Calculated properties

Task: estimate the HISS result for amorphous indium gallium zinc oxide (In:Ga:Zn = 4:2:3 in atomic ratio) with interstitial oxygen (remark: a learned potential made the glass; not checked against measurements; it may sooner change its charge at some sites; a lower hop is often missed; the sites that gave a value needn't be typical).
Answer: standard deviation over sites of the lowest single-hop barrier (charge -2, the spare oxide ion moves on) 0.35 eV

Task: estimate the DFT-r2SCAN result for missing oxygen atom in amorphous Ga-Sn-Zn oxide with Ga, Sn and Zn in the atomic ratio 1:2:4 (remark: a learned potential made the glass; not checked against measurements).
Answer: standard deviation over sites of the lowest single-hop vacancy migration barrier, charge +2 0.36 eV